Computed values

Within PET-OMat-S (machine-learned potential), Y2RhAl8 (P4/mmm) is found to have an elastic stiffness coefficient c44 of 61.88 GPa and a polycrystalline Poisson's ratio ν (Hill average) of 0.214.

Fe4Pd5 (I4/mmm, no. 139) was studied in MACE-MPA-0 (machine-learned potential), where its elastic stiffness coefficient c44 equals 95.39 GPa, its polycrystalline Poisson's ratio ν (Hill average) equals 0.323, its polycrystalline P-wave velocity equals 5.041 km s⁻¹, its transverse elastic wave velocity in the polycrystal equals 2.579 km s⁻¹ and its Debye temperature ΘD from the average sound velocity equals 355.4 K.